amorphous Si3N4 with 4.3 NH2 and 4.3 NH per nm², reaction [C4H10N]H* + Hf(NMe2)4 → [C4H10N]Hf(NMe2)3* + HNMe2 (Hf(NMe2)4 = tetrakis(dimethylamido)hafnium) at a full inhibitor layer of butylamine (bound by BuNH2 → C4H11N*; 1.7 per nm²), less one molecule per cell,, 1.16 nm² cell, gas at 10 Pa by transition-state theory on rev-vdW-DF2//r²SCAN+rVV10 (remark: not checked against measurements; its edge-sharing tetrahedra may be unusually reactive; one patch of a glass that a learned potential made; the slab has a lower form; with estimated vibrations) -> log10(net TOF / s⁻¹) at 150 °C, without competing reactions -1.5, log10(net TOF / s⁻¹) at 250 °C, without competing reactions -2.2, log10(net TOF / s⁻¹) at 350 °C, without competing reactions -2.9